Calculated properties

According to r²SCAN, Au-for-W substitution in amorphous W<sub>39</sub>Si<sub>23</sub>N<sub>38</sub> (averaged over sites) (remark: not checked against measurements; a learned potential made the glass; sites were chosen for an easy hop of the host's atom) has an energy barrier for hopping into an adjacent W vacancy of 1.52 eV.